r2SCAN meta-GGA predicts that Be4 Hf1 Ni1 (space group P-6m2, hexagonal) has a shear modulus G of 106 GPa and an elastic modulus (E) of 258 GPa.